ordered AlP₀.₅As₀.₅ (R3m) / GGA-PBE / transverse wave speed cT in a polycrystalline solid: 3.798 km s⁻¹ / Debye temperature from elastic wave velocities: 447.0 K